Calculated properties

Q: What does DFT-r2SCAN give for MgNbFeAl (space group F-43m, no. 216) (remark: doubtful)?
A: The hole eff. mass (directional harmonic avg.) is 0.819 mₑ.

Q: What does vdW-DF2 give for Zr6ZnSb2 (space group P-62m)?
A: The DOS within ~0.2 eV of E_F is 0.708 states/eV per atom.

Task: estimate the MACE-MPA-0 (machine-learned potential) result for VNiSi3 (space group P2/m) (remark: without LO-TO splitting).
Answer: top zone-centre optical mode 433 cm⁻¹

Q: What does DFT-r2SCAN give for CaFe2BiO6 (space group R3) (spins alternating (0001) planes)?
A: The average volume per atom is 11.5 Å³/atom.

Task: estimate the DFT-PBEsol result for IrRh5Al8 (space group P2/m, no. 10) ((001) in-plane biaxial strain of -1.5%).
Answer: average volume per atom 14.4 Å³/atom

Q: What does PET-OMAD-S (machine-learned potential) give for Ta2Co (space group I4/mcm, no. 140) (+0.8% axial strain in the [001] direction)?
A: The strain energy is 0.642 meV per atom and the applied uniaxial stress (σ > 0 for tension) is 1.692 GPa.

Q: What does DFT-PBEsol give for Zn3Ga3Si2TaO14 (space group P321)?
A: The average volume per atom is 11.0 Å³/atom.

Task: estimate the mBJ result for Rb2LaYO4 (space group P2/m).
Answer: hole eff. mass (directional harmonic avg.) 1.380 mₑ

Q: What does DFT (LDA) give for C18H12F4 (space group P-1, no. 2) (remark: doubtful)?
A: The hole eff. mass (directional harmonic avg.) is 0.577 mₑ.

Q: What does SevenNet-l3i5+D3(BJ) (machine-learned potential) give for C4H3OsO4P (space group Cc, no. 9) (remark: doubtful: it relaxed to a cell whose proportions differ from the given one's by over 8%; without LO-TO splitting)?
A: The top zone-centre optical mode is 2373 cm⁻¹.

Q: What does WC give for MnFe5PtCo (space group Amm2, no. 38)?
A: The DOS within ~0.2 eV of E_F is 0.852 states/eV per atom, the spin polarization near the Fermi level is 11.87 % and the maximum atom-resolved spin moment is 2.703 μ_B.

Q: What does PBEsol+DMFT give for SrNiBr6 (space group R-3, no. 148)?
A: The largest long-lived d-shell local moment in the paramagnetic state is 0.000 μ_B and the maximum short-time (τ = 0) d-shell moment is 1.102 μ_B.

Task: estimate the SevenNet-0 (machine-learned potential) result for CaMg2AgSi (space group I4mm, no. 107).
Answer: c44 16.39 GPa, Hill-averaged Poisson ratio 0.336, aggregate compressional wave velocity V_P 4.462 km s⁻¹, transverse acoustic velocity v_T in polycrystalline form 2.217 km s⁻¹ and Θ_D (elastic) 261.8 K

Task: estimate the SevenNet-0 (machine-learned potential) result for NbMn8Co3 (space group P3m1, no. 156) (remark: without LO-TO splitting).
Answer: top zone-centre optical mode 372 cm⁻¹

Task: estimate the DFT-PBEsol result for Co4Pd (space group R-3m, no. 166).
Answer: magnetic moment 1.41 μB/atom

Q: What does DFT-HSE06 give for CsNiIrCl6 (space group P312, no. 149) (remark: doubtful)?
A: The hole eff. mass (directional harmonic avg.) is 3.006 mₑ.

Task: estimate the MACE-MPA-0 (machine-learned potential) result for Ga2CO (space group R-3m, no. 166).
Answer: c11 185.3 GPa, c12 188.4 GPa, c13 90.95 GPa, c33 275.0 GPa and c44 8.62 GPa

Task: estimate the DFT-PBEsol result for LuAgMo2O8 (space group P-3m1, no. 164).
Answer: calculated bandgap 3.01 eV
In the lab, LuAgMo2O8 (scheelite-type, I41/a) shows a band gap of 3.08 eV.

Q: What does LAK give for Ta2NbN3 (space group P-6, no. 174) ((0001) in-plane biaxial strain of +0.75%)?
A: The DOS within ~0.2 eV of E_F is 0.087 states/eV per atom.

Task: estimate the GW (G0W0@r2SCAN) result for Hg3Zn4Te7 (space group R3m) (R3m order with 43% unlike pairs).
Answer: calculated bandgap 0.96 eV

Q: What does DFT-HSE06 give for YbI2 (space group Pnnm) (+5.4% shear strain between [001] and [100]) (remark: doubtful: two programs disagree under PBEsol; 4f levels left out)?
A: The calculated bandgap is 4.63 eV.

Q: What does HSEsol give for Li2SnF6 (space group R3)?
A: The calculated direct gap E_g,dir is 8.024 eV.

Task: estimate the PBEsol+DMFT result for Hf6CoS2 (space group P-62m).
Answer: calculated bandgap 0.00 eV

Task: estimate the AM05 result for Fe2TlTe3 (space group Cmcm) (spins 90° spiral).
Answer: calculated bandgap 0.00 eV